DFT results

Sr₂ZnNP (No. 11) was studied in DFT (PBEsol), where its calculated band gap E_g equals 0.79 eV.